compound	symmetry	system	method	remark	result
Zr at the Al Σ3 (112)[1-10] symmetric tilt GB (fcc)	-	solute swapped for an Al atom 3.7 Å from the plane of the boundary, one per 0.78 nm² of boundary area	r2SCAN	this method missed its lab check; may depend on the cell's size	E_seg vs. substitutional solute in bulk Al (E_seg < 0: segregation favored) -0.03 eV
baddeleyite-type hafnium oxide	-	defect pair of a S-on-O substitution and a Lu-on-Hf substitution, charge 0, spin 1/2, on the O site with 3 Hf at a mean 2.08 Å, about C1 symmetry, nucleus: Lu with 6 O at 2.14 to 2.31 Å and 1 S at 2.89 Å, part of the defect, 2.89 Å from the atom with the most spin	DD-PBE0 on HSE06 geometries	this charge is never the stable one	spin-up minus spin-down electron count in the atom's Voronoi cell 0.021 electrons
corundum (alumina)	-	Tc-on-Al substitution, total spin moment of 1 μB in the +3 charge state and 2 μB in the +2 charge state	r2SCAN	one charge would lose its carrier to a band; such energies were too low in their lab check	vertical emission energy for recombination of a conduction band electron with the defect in charge state +3 6.36 eV; vertical valence-band-to-defect transition energy, initial charge +3 0.79 eV
bixbyite indium oxide	Ia-3, No. 206	defect pair of a N-on-O substitution and a Mo-on-In substitution, charge +1, C1 symmetry, local vibrational mode: the highest of 2, mainly a stretch of Mo-N	r2SCAN	its lab check passed, but had no case like this	isotopic shift in harmonic frequency on replacing the defect's ¹⁴N with ¹⁵N -24.8 1/cm
O interstitial near the interfaces of a Hf0.5Zr0.5O2/SiO2/Si(001) gate stack	-	0.3 Å into the amorphous Hf0.5Zr0.5O2 from interface 2, the first interface of SiO2 with Hf0.5Zr0.5O2, bonded to 1 Hf + 1 O + 1 Zr at charge 0, bonded to 1 Si + 1 Zr at charge -2	HSE06	one site in one model; one charge is only metastable; the defect moves or rebonds away from this site; this method missed its lab check; includes rebonding	offset ΔQ of the potential energy minima in the configuration coordinate diagram, 0/-2 7.8 amu^½ Å
CuCl(110) surface	-	ligand transfer Cl* + HCOOH → HCOO* + HCl, which hands HCOO to a top Cu atom (originally bonded to 3 Cl), 1.60 nm² supercell	r²SCAN+rVV10	the whole slab distorted, so it may not be the real surface	new O–Cu bond length in the product 2.13 Å
YF3(010) with one added YF3 unit	-	reaction Y(CH3)* + 2 F* → YF2(CH3)(g) at the added Y atom (originally bonded to 6 F), 1.66 nm² cell	r²SCAN+rVV10	not checked against measurements	etch product desorption energy 3.43 eV
organosilicate glass (SiCOH) with 25% of the bridging O atoms replaced by CH2 (Si32C16O48H32 supercell)	-	one HF molecule, at one cell's bottleneck, in a ring of 8 Si, 2 C and 6 O atoms, centred 2.17 Å from the nearest atom of the undisturbed glass, closest contact H to O 1.57 Å	transition-state theory on r²SCAN+rVV10	not checked against measurements; the glass is a bond-switching model; may hold only below about 10^2 Pa; uncertain by an order of magnitude or more; a real film may be far more permeable	cell-specific log10 permeability (mol/(m s Pa), dilute gas, T = 25 °C) -15.6
amorphous 3:1:2 indium-gallium-zinc oxide	-	In atom (bonded to 6 O; 3.85 Å from the defect) at an O vacancy holding one H (charge -1; as H on metal; the missing O was bonded to 1 In and 3 Zn; nearest metals Zn at 1.7 Å, Zn at 1.9 Å, In at 2.0 Å, Zn at 2.1 Å and Zn at 3.3 Å)	LAK on r²SCAN geometries	such values missed their lab check, which had only other elements; a learned potential made the glass; it may ionize in a larger cell; metals trap two of the electrons, and in HSE06 such forms are almost never as stable as charge +1	¹¹⁵In NQCC (C_Q) 174 MHz
SiO2 in a low-density amorphous state	-	reaction Si-O + HCl → Si-Cl + H-O of one molecule with one Si-O bond, lowest-lying among such bonds considered	r²SCAN+rVV10	barely checked against measurements; the glass is a bond-switching model; probably about 0.2 eV too low, to judge by coupled cluster on molecules; the attacked bond doesn't fully break	barrier height ΔE‡ relative to the infinitely separated molecule and glass 0.60 eV
gas-phase dissociative electron attachment e⁻ + La(NMe2)3 → La(NMe2)2⁻ + NMe2	-	-	PBE0-D3(BJ)//ωB97X-D3(BJ)	not checked against measurements	thermochemical threshold E_th(0 K) 2.73 eV
short-circuited TiN(111)/Hf0.5Zr0.5O2(001)/TiN(111) capacitor with a polar Pca2_1 film and Ti-terminated electrodes	-	8 cation planes thick, ordered alloy, rock-salt TiN strained to fit the film, single domain, polarization counted from cubic fluorite, with Al in place of all the outermost cations and 1/2 O removed for each outermost cation at its top interface, polarized toward the top interface, at the interface that the polarization points away from	r²SCAN+rVV10	not checked against measurements; an interface reacted	number of contacts per unit area between film O and electrode Ti atoms 22.7 per nm²; shortest contact distance between film O and electrode Ti atoms 2.08 Å; ⟨d⟩ of O(film)–Ti(electrode) contacts 2.16 Å; number of contacts per unit area between film Zr and electrode Ti atoms 13.9 per nm²; shortest contact distance between film Zr and electrode Ti atoms 2.90 Å; ⟨d⟩ of Zr(film)–Ti(electrode) contacts 3.47 Å
ordered Mg0.5Zn0.5Se	P-4m2, No. 115	Ge-on-Se substitution, ordered alloy, chemical potentials referenced to the elemental phases	rev-vdW-DF2 with HSE06 band edges	not checked against measurements	formation energy with the Fermi level at midgap 3.98 eV; ground-state defect charge for E_F − E_V = E_g/2 0.00 e
the reaction CH3OH* → CH2OH* + H* on Ru(10-15) precovered with 5.9 C2H5 per nm²	-	1.35 nm² cell	rev-vdW-DF2	not checked against measurements; the layer rearranges into a higher form than its reference, and a lower one may exist; the layer rearranges into a lower form than its reference; the layer has a lower arrangement that the search missed; the search may have missed a lower arrangement of the layer	reaction energy for separately adsorbed reactants and products 0.01 eV
InF3(01-12) surface	-	ligand transfer F* + BCl3 → Cl* + BFCl2, which hands Cl to a top In atom (originally bonded to 6 F; already with 2 Cl in place of as many F), 1.17 nm² supercell	RPBE//r²SCAN+rVV10	not checked against measurements	adsorption energy E_ads prior to reaction, with negative values for exothermic adsorption -0.39 eV
amorphous 2:1:2 indium-gallium-zinc oxide	-	Zn atom (bonded to 4 O; 2.68 Å from the defect) at an O vacancy holding one H (charge +1; as H on metal; the missing O was bonded to 1 In, 1 Ga and 1 Zn; nearest metals Ga at 1.9 Å, Zn at 2.2 Å, Zn at 2.7 Å, In at 3.0 Å and Ga at 3.7 Å)	HSE06 on r²SCAN geometries	such values missed their lab check; a learned potential made the glass	QCC C_Q for Zn-67 20.9 MHz